Computed values

Task: estimate the DD-PBE0 on HSE06 geometries result for the F<sub>i</sub>–S<sub>O</sub> complex in alpha-quartz SiO<sub>2</sub> (charge 0, spin 1/2, about C1 symmetry, nucleus: Si with 3 O at 1.60 to 1.61 Å and 1 S at 2.09 Å, 2.09 Å from the atom with the most spin).
Answer: net spin on the atom (in its Voronoi cell) 0.010 electrons

Q: What does DD-PBE0 on HSE06 geometries give for the Ni<sub>i</sub>–Zn<sub>Si</sub> complex in Si (charge -1, spin 1/2, about Cs symmetry, nucleus: Si with 4 Si at 2.36 Å, 5.88 Å from the atom with the most spin, mean of 2 alike)?
A: The net spin on the atom (in its Voronoi cell) is 0.020 electrons.

Task: estimate the r2SCAN on HSE06 geometries result for the point defect Ag<sub>Si</sub> in 4H-SiC (4H polytype, charge 0, spin 3/2, on the hexagonal site of Si, about C3v symmetry, nucleus: Si with 4 C at 1.84 to 1.89 Å, 3.11 Å from the atom with the most spin, mean of 6 alike).
Answer: net spin on the atom (in its Voronoi cell) 0.011 electrons

Task: estimate the r2SCAN on HSE06 geometries result for the Ga<sub>Hf</sub>–Ga<sub>Hf</sub> complex in HfZrO<sub>4</sub> [Pc, No. 7] (polar orthorhombic phase, Hf and Zr in alternate (001) planes, charge -1, spin 1/2, about C1 symmetry, nucleus: Hf with 7 O at 2.04 to 2.31 Å, 3.6 Å from the atom with the most spin) (remark: this charge is never the stable one).
Answer: net spin on the atom (in its Voronoi cell) 0.000 electrons

Q: What does DD-PBE0 on HSE06 geometries give for the H<sub>i</sub>–Si<sub>B</sub> complex in hexagonal BN (at the measured lattice, charge +1, spin 1/2, about Cs symmetry, nucleus: Si with 3 N at 1.69 to 1.80 Å, part of the defect and with the most spin) (remark: this charge is never the stable one)?
A: The net spin on the atom (in its Voronoi cell) is 0.579 electrons.

Q: What does HSE06 give for C on As's site next to Ga on As's site in zinc-blende GaAs [F-43m] (charge 0, spin 1/2, about Cs symmetry, nucleus: Ga with 1 Ga at 2.38 Å and 3 As at 2.45 to 2.47 Å, 2.38 Å from the atom with the most spin) (remark: probably depends on the cell's size)?
A: The net spin on the atom (in its Voronoi cell) is -0.002 electrons, the net s spin on the atom (in its PAW sphere) is -0.005 electrons, the net p spin on the atom (in its PAW sphere) is -0.007 electrons and the net d spin on the atom (in its PAW sphere) is 0.006 electrons.

Q: What does r2SCAN on HSE06 geometries give for the point defect Pd<sub>Ga</sub> in GaP (charge 0, spin 3/2, about Td symmetry, nucleus: Ga with 4 P at 2.36 Å, 7.7 Å from the atom with the most spin, mean of 12 alike) (remark: the ground state is unsure)?
A: The net spin on the atom (in its Voronoi cell) is 0.005 electrons.

Q: What does r2SCAN on HSE06 geometries give for the Sn<sub>C</sub>–Be<sub>C</sub> complex in cubic diamond (C) (charge -1, spin 1/2, about C3v symmetry, nucleus: C with 4 C at 1.52 to 1.57 Å and 1 Be at 2.06 Å, 2.06 Å from the atom with the most spin, mean of 3 alike)?
A: The net spin on the atom (in its Voronoi cell) is 0.021 electrons.

Task: estimate the HSE06 result for the V<sub>O</sub>–F<sub>O</sub> complex in zircon-type HfSiO<sub>4</sub> (charge -2, spin 1/2, about Cs symmetry, nucleus: F with 2 Hf at 2.06 to 2.23 Å, part of the defect, 4.36 Å from the atom with the most spin).
Answer: net spin on the atom (in its Voronoi cell) -0.001 electrons and net p spin on the atom (in its PAW sphere) -0.001 electrons

Task: estimate the r2SCAN on HSE06 geometries result for the H<sub>i</sub>–W<sub>Hf</sub> complex in monoclinic HfO<sub>2</sub> [P2<sub>1</sub>/c, No. 14] (charge 0, spin 1/2, about C1 symmetry, nucleus: W with 1 H at 1.64 Å and 7 O at 2.01 to 2.23 Å, part of the defect and with the most spin).
Answer: net spin on the atom (in its Voronoi cell) 0.763 electrons

Task: estimate the DD-PBE0 on HSE06 geometries result for Ga on P's site in zinc-blende InP [F-43m] (charge 0, spin 1, about C3v symmetry, nucleus: P with 4 In at 2.53 to 2.56 Å, 4.34 Å from the atom with the most spin, mean of 3 alike) (remark: the ground state is unsure).
Answer: net spin on the atom (in its Voronoi cell) 0.027 electrons

Q: What does PBEsol on HSE06 geometries give for a vacancy of Ge next to interstitial H in diamond-cubic Ge [Fd-3m] (at the measured lattice, charge 0, spin 1/2, about Cs symmetry, nucleus: Ge with 4 Ge at 2.45 to 2.48 Å, 2.48 Å from the atom with the most spin, mean of 2 alike) (remark: probably depends on the cell's size; sensitive to the k-mesh)?
A: The net spin on the atom (in its Voronoi cell) is 0.037 electrons.